Formula	Symmetry	System	Functional	Remark	Result
4H-carborundum	P63mc, hexagonal	chlorine–carbon complex (Cl_C–C_Si), 4H polytype, charge +2, spin 1/2, on the hexagonal site of Si and the quasi-cubic site of C, about Cs symmetry, nucleus: Cl with 3 Si at 2.22 to 2.27 Å and 1 C at 2.53 Å, part of the defect, 2.53 Å from the atom with the most spin	DD-PBE0 on HSE06 geometries	the isotropic part lacks core polarization	Fermi contact term for ³⁵Cl 59.7 MHz; ³⁵Cl dipolar hyperfine constant T (A∥ = a_iso + 2T) 1.29 MHz
amorphous gallium-zinc oxide (1:1 Ga:Zn)	-	Ga atom (bonded to 4 O; 3.13 Å from the defect) at an O vacancy holding two H (charge 0; as two H on metals; the missing O was bonded to 2 Ga and 1 Zn; nearest metals Ga at 1.7 Å, Ga at 2.0 Å, Zn at 2.4 Å, Zn at 3.0 Å and Zn at 3.3 Å)	r²SCAN	such values missed their lab check; a learned potential made the glass	NQCC C_Q for Ga-71 -11.2 MHz; electric field gradient asymmetry parameter 0.73
cubic niobium mononitride	Fm-3m, cubic	triaxial tension, σ1 = σ2 = σ3	r²SCAN	in r2SCAN the structure is unstable, or nearly so, even before it's strained	E_strain at 0.8% mean linear strain 6.1 meV atom⁻¹; E_strain at 2% mean linear strain 36.4 meV atom⁻¹; E_strain at 4% mean linear strain 136.4 meV atom⁻¹; E_strain at 6% mean linear strain 287.7 meV atom⁻¹; E_strain at 8% mean linear strain 480.0 meV atom⁻¹; E_strain at 10% mean linear strain 704.5 meV atom⁻¹
monoclinic zirconium oxide	P21/c, monoclinic	germanium–chlorine complex (Ge_Zr–Cl_O), charge 0, spin 1/2, on the O site with 3 Zr at a mean 2.09 Å, about C1 symmetry, nucleus: O with 3 Zr at 2.13 to 2.28 Å and 1 Ge at 2.16 Å, 2.16 Å from the atom with the most spin	DD-PBE0 on HSE06 geometries	this charge is never the stable one	isotropic ¹⁷O HFCC -101 MHz; uniaxial hyperfine constant b of the oxygen-17 nucleus (A∥ = a + 2b) -15.2 MHz; ¹⁷O NQCC -2.12 MHz; ∫(ρ↑ − ρ↓) dV over the atom's Voronoi cell 0.107 electrons
substitutional Na on the Ti site in amorphous TiB2	-	averaged over sites	RPBE on r2SCAN geometries	not checked against measurements; a learned potential made the glass; sites were chosen for an easy hop of the host's atom	E_bind to an adjacent Ti vacancy (> 0 for attraction) 0.23 eV
the reaction HCl* → Cl* + H* on Si-terminated NbSi2(10-12) precovered with 9.1 Cl per nm²	-	1.53 nm² cell	harmonic transition-state theory on rev-vdW-DF2	this method missed its lab check on clean surfaces' barriers; the layer has a lower arrangement that the search missed; the surface itself rearranges; counts from the reactant's rearranged layer; the search may have missed a lower arrangement of the layer; may include a further rebuilding of the surface	base-10 logarithm of the reaction probability per incident gas molecule at 300 °C, if not blocked by the layer -8.6
amorphous gallium-zinc oxide (5:1 Ga:Zn)	-	O atom (bonded to 2 Ga and 1 Zn; 3.72 Å from the defect) at an O vacancy holding two H (charge +2; as one H on metal and a hydroxyl; the missing O was bonded to 3 Ga; nearest metals Ga at 1.8 Å, Ga at 2.0 Å, Ga at 2.2 Å, Ga at 3.1 Å and Zn at 3.6 Å)	HSE06 on r2SCAN geometries	such values missed their lab check; a learned potential made the glass	C_Q (e²qQ/h) of ¹⁷O 5.80 MHz
layered hexagonal (held flat) AlN with Zn on 4.17% of the cation sites and O on 4.17% of the anion sites	-	stress-free, one quasi-random Al46Zn2N46O2 cell	PBEsol	not checked against measurements	total energy difference with respect to the wurtzite phase 189.2 meV per formula unit
the reaction SiH* → H* + Si* on Rh(100)	-	-	optB88-vdW//rev-vdW-DF2	not checked against measurements	ΔE_rxn (species adsorbed separately) -0.19 eV
amorphous In-Ga-Zn oxide (In:Ga:Zn = 3:2:1)	-	O atom (of those within 4 Å) whose 1s level changes most at an O vacancy (charge +2)	LAK with a full core hole on r2SCAN geometries	such values missed their lab check; a learned potential made the glass; some sites aren't minima in HSE06; some sites include a lasting rearrangement of the glass	average defect-induced shift in the absorption onset of the O K edge, same atom with and without the defect, for the 3 absorbing sites bonded to 3 In -0.89 eV; O K-edge XAS onset shift vs. the same atom without the defect (mean of the 4 sites with 3 In and 1 Ga nearest neighbors) 0.00 eV; average defect-induced shift in the absorption onset of the O K edge, same atom with and without the defect, for the 3 absorbing sites bonded to 4 In -0.58 eV; O K-edge XAS onset shift vs. the same atom without the defect (mean of the 3 sites with 1 In and 2 Ga nearest neighbors) -0.14 eV; ΔE_onset(O K-edge), defect minus pristine at the same atom, mean of 5 sites bonded to 1 In, 1 Ga and 1 Zn 0.05 eV; ΔE_onset(O K-edge), defect minus pristine at the same atom, mean of 3 sites bonded to 1 In, 1 Ga and 2 Zn -0.36 eV
Zn2SiO4 with an amorphous structure	-	reaction Zn-O + H2 → Zn-H + H-O of one molecule with one Zn-O bond, one typical site: 1.94 Å bond, attacked Zn with 4 O neighbors, leaving O with 1 Si and 2 Zn neighbors, angles to the bond 101° and 134°	PBE0-D3(BJ) on r2SCAN+rVV10 geometries	the same calculation in r2SCAN+rVV10 missed its lab check on reaction energies; a learned potential made the glass; other bonds change too; the search is unsure in glasses with a metal; reducing the cations instead may be far more favourable	reaction energy relative to the gas-phase molecule and the pristine glass (negative = exothermic) 1.32 eV
OH- and H-passivated Si(100)-2×1 (one of each per dimer, OH lining one side of the row and H the other)	-	Br atom (bonded to Si of the surface; one of 2 alike) of reacted Br2 (split into 2 × Br (on Si)), at a coverage of 0.85/nm²	r2SCAN ΔSCF on r2SCAN+rVV10 geometries	its lab check passed, but had no case like this; the surface is metastable, as it has a lower form; other products may be lower	Br 3d5/2 BE (vs. E_vac of the adsorbate-free surface, one-point calibration to experiment) 73.98 eV